{"compound": "gaseous SnMe(vinyl)", "system": "name: methyl(vinyl)tin", "method": "binary-encounter-Bethe (BEB) theory on G0W0 levels//ωB97X-D3(BJ)", "remark": "not checked against measurements", "total electron-impact ionization cross section at 10 eV [Å²]": 0.575, "total electron-impact ionization cross section at 12 eV [Å²]": 1.69, "total electron-impact ionization cross section at 15 eV [Å²]": 3.47, "total electron-impact ionization cross section at 20 eV [Å²]": 6.66, "total electron-impact ionization cross section at 30 eV [Å²]": 10.7, "total electron-impact ionization cross section at 50 eV [Å²]": 13.3}
{"compound": "gaseous PtMe3(OH)", "system": "name: hydroxotrimethylplatinum", "method": "binary-encounter-Bethe (BEB) theory on G0W0 levels//ωB97X-D3(BJ)", "remark": "not checked against measurements", "total electron-impact ionization cross section at 10 eV [Å²]": 0.182, "total electron-impact ionization cross section at 12 eV [Å²]": 1.05, "total electron-impact ionization cross section at 15 eV [Å²]": 3.12, "total electron-impact ionization cross section at 20 eV [Å²]": 7.53, "total electron-impact ionization cross section at 30 eV [Å²]": 13.5, "total electron-impact ionization cross section at 50 eV [Å²]": 18.3}